First-principles data

Task: estimate the r2SCAN+rVV10 with HSE06 band edges result for CdGeAs2(100) [I-42d] covered by NaBr(100) [Fm-3m].
Answer: ΔE_v (film relative to the substrate) -2.75 eV and ΔE_c (film relative to the substrate) 2.13 eV

Q: What does r2SCAN+rVV10 with HSE06 band edges give for AgLaOS(001) [P4/nmm] covered by ScPtSb(100) [F-43m]?
A: The ΔE_v (film relative to the substrate) is 1.68 eV and the ΔE_c (film relative to the substrate) is 0.0597 eV.

Task: estimate the r2SCAN+rVV10 with HSE06 band edges result for Fm-3m Li2S(111) on Fm-3m CeO2(111).
Answer: ΔE_v (film relative to the substrate) 1.40 eV and ΔE_c (film relative to the substrate) 2.25 eV

Q: What does r2SCAN+rVV10 with HSE06 band edges give for ZnSnAs2(110) [I-42d] covered by CdS(110) [F-43m]?
A: The ΔE_v (film relative to the substrate) is -1.42 eV and the ΔE_c (film relative to the substrate) is 0.0508 eV.

Task: estimate the r2SCAN+rVV10 with HSE06 band edges result for Ag2ZnSnS4(001) [I-42m] covered by ZnSe(100) [F-43m].
Answer: ΔE_v (film relative to the substrate) 0.929 eV and ΔE_c (film relative to the substrate) 1.95 eV

Task: estimate the r2SCAN+rVV10 with HSE06 band edges result for Fm-3m K2SiF6(111) on R-3 CaPtF6(11-20), fit 2.
Answer: ΔE_v (film relative to the substrate) -1.45 eV and ΔE_c (film relative to the substrate) 4.11 eV

Task: estimate the r2SCAN+rVV10 with HSE06 band edges result for Ca3WO6(001) [P21/c] covered by La2O2S(01-11) [P-3m1].
Answer: ΔE_v (film relative to the substrate) 1.21 eV and ΔE_c (film relative to the substrate) 0.674 eV

Task: estimate the r2SCAN+rVV10 with HSE06 band edges result for HfO2(100) [Pca21] covered by BiVO4(010) [C2/c].
Answer: ΔE_v (film relative to the substrate) 0.668 eV and ΔE_c (film relative to the substrate) -2.23 eV

Q: What does r2SCAN+rVV10 with HSE06 band edges give for LiRhO2(0001) [R-3m] covered by KCl(100) [Fm-3m]?
A: The ΔE_v (film relative to the substrate) is -2.26 eV and the ΔE_c (film relative to the substrate) is 0.956 eV.

Task: estimate the r2SCAN+rVV10 with HSE06 band edges result for Si(110) [Fd-3m] covered by Si3Ge(112) [P-4m2] [diamond structure (110)].
Answer: ΔE_v (film relative to the substrate) 0.282 eV and ΔE_c (film relative to the substrate) -0.00888 eV
In experiments on the interface of Si with Si0.75Ge0.25, the valence band offset is 180 meV (Si0.75Ge0.25's edge is the higher, film, strained, on unstrained Si (y = 0), error 60 meV, in situ x-ray photoemission) and the conduction band offset is 0 eV (in size, film, strained, on unstrained Si (y = 0), error 60 meV, in situ x-ray photoemission).

Task: estimate the r2SCAN+rVV10 with HSE06 band edges result for ZnGa2O4(111) [Fd-3m] covered by PtS2(0001) [P-3m1].
Answer: ΔE_v (film relative to the substrate) 0.321 eV and ΔE_c (film relative to the substrate) -2.90 eV

Task: estimate the r2SCAN+rVV10 with HSE06 band edges result for Fd-3m Si(110) on Cmc21 Bi2SiO5(110), fit 2.
Answer: ΔE_v (film relative to the substrate) 1.97 eV and ΔE_c (film relative to the substrate) -0.650 eV

Q: What does r2SCAN+rVV10 with HSE06 band edges give for Ga2O3(10-11) [R-3c] covered by KF(100) [Fm-3m]?
A: The ΔE_v (film relative to the substrate) is -0.585 eV and the ΔE_c (film relative to the substrate) is 3.18 eV.

Task: estimate the r2SCAN+rVV10 with HSE06 band edges result for SrAu2O4(110) [I41/a] covered by AgBr(110) [Fm-3m].
Answer: ΔE_v (film relative to the substrate) 0.700 eV and ΔE_c (film relative to the substrate) -0.484 eV

Task: estimate the r2SCAN+rVV10 with HSE06 band edges result for InP(110) [F-43m] covered by CdS(110) [F-43m].
Answer: ΔE_v (film relative to the substrate) -0.870 eV and ΔE_c (film relative to the substrate) -0.142 eV
Experimentally, the interface of CdS with InP has a conduction band offset of 0.56 eV (InP's edge is the higher). Experimentally, the interface of InP with CdS has a valence band offset of 0.77 eV (in size, (100) face, crystalline CdS on InP(100), photoemission).

Q: What does r2SCAN+rVV10 with HSE06 band edges give for Pm-3m KMgF3(100) on P-4m2 AlGaAs2(100) [zincblende (110)], fit 4?
A: The ΔE_v (film relative to the substrate) is -4.98 eV and the ΔE_c (film relative to the substrate) is 3.07 eV.

Task: estimate the r2SCAN+rVV10 with HSE06 band edges result for CrN(100) [Fm-3m] covered by NiO(100) [Fm-3m].
Answer: ΔE_v (film relative to the substrate) -1.59 eV and ΔE_c (film relative to the substrate) 1.42 eV

Q: What does r2SCAN+rVV10 with HSE06 band edges give for Si2N2O(010) [Cmc21] covered by CaF2(111) [Fm-3m]?
A: The ΔE_v (film relative to the substrate) is -3.87 eV and the ΔE_c (film relative to the substrate) is -1.03 eV.

Task: estimate the r2SCAN+rVV10 with HSE06 band edges result for RbSmS2(0001) [R-3m] covered by CsF(100) [Fm-3m] (remark: 4f levels left out).
Answer: ΔE_v (film relative to the substrate) -3.03 eV and ΔE_c (film relative to the substrate) 1.23 eV

Task: estimate the r2SCAN+rVV10 with HSE06 band edges result for Se(10-10) [P3121] covered by MgI2(0001) [P-3m1].
Answer: ΔE_v (film relative to the substrate) -1.46 eV and ΔE_c (film relative to the substrate) 1.10 eV

Task: estimate the r2SCAN+rVV10 with HSE06 band edges result for P3221 SiO2(10-10) on Pnma SrCO3(101).
Answer: ΔE_v (film relative to the substrate) -1.39 eV and ΔE_c (film relative to the substrate) 0.0762 eV

Task: estimate the r2SCAN+rVV10 with HSE06 band edges result for Fm-3m KI(100) on R32 Ga7Te10(01-12).
Answer: ΔE_v (film relative to the substrate) -1.20 eV and ΔE_c (film relative to the substrate) 2.02 eV

Q: What does r2SCAN+rVV10 with HSE06 band edges give for SrHCl(001) [P4/nmm] covered by LiF(100) [Fm-3m]?
A: The ΔE_v (film relative to the substrate) is -2.41 eV and the ΔE_c (film relative to the substrate) is 4.40 eV.

Task: estimate the r2SCAN+rVV10 with HSE06 band edges result for Fd-3m MgAl2O4(100) on I-42m Ag2ZnSnS4(001).
Answer: ΔE_v (film relative to the substrate) -3.39 eV and ΔE_c (film relative to the substrate) 2.56 eV

Q: What does r2SCAN+rVV10 with HSE06 band edges give for HfZrO4(001) [P21] [ferroelectric hafnia (100)] covered by SiO2(001) [P41212]?
A: The ΔE_v (film relative to the substrate) is -0.889 eV and the ΔE_c (film relative to the substrate) is 0.947 eV.

Q: What does r2SCAN+rVV10 with HSE06 band edges give for Si(110) [Fd-3m] covered by CuCl(110) [F-43m]?
A: The ΔE_v (film relative to the substrate) is -0.532 eV and the ΔE_c (film relative to the substrate) is 0.716 eV.

Q: What does r2SCAN+rVV10 with HSE06 band edges give for Bi2Se3(0001) [R-3m] covered by SnS2(0001) [P-3m1], fit 2?
A: The ΔE_v (film relative to the substrate) is -1.43 eV and the ΔE_c (film relative to the substrate) is 0.635 eV.

Q: What does r2SCAN+rVV10 with HSE06 band edges give for ZrO2(110) [Pca21] covered by NaAlF4(010) [Cmcm]?
A: The ΔE_v (film relative to the substrate) is -3.66 eV and the ΔE_c (film relative to the substrate) is 0.128 eV.

Q: What does r2SCAN+rVV10 with HSE06 band edges give for AlPO4(10-10) [P3121] covered by GaF3(01-12) [R-3c], fit 2?
A: The ΔE_v (film relative to the substrate) is -1.11 eV and the ΔE_c (film relative to the substrate) is -1.19 eV.

Task: estimate the r2SCAN+rVV10 with HSE06 band edges result for Ama2 Sr2GeSe4(100) on F-43m SiC(110).
Answer: ΔE_v (film relative to the substrate) -0.119 eV and ΔE_c (film relative to the substrate) 0.290 eV

Q: What does r2SCAN+rVV10 with HSE06 band edges give for Fm-3m BaTe(100) on Pa-3 MgTe2(100)?
A: The ΔE_v (film relative to the substrate) is -0.133 eV and the ΔE_c (film relative to the substrate) is 0.169 eV.

Task: estimate the r2SCAN+rVV10 with HSE06 band edges result for Fm-3m Na2O(110) on P4/nmm WO3(001).
Answer: ΔE_v (film relative to the substrate) 1.15 eV and ΔE_c (film relative to the substrate) 3.07 eV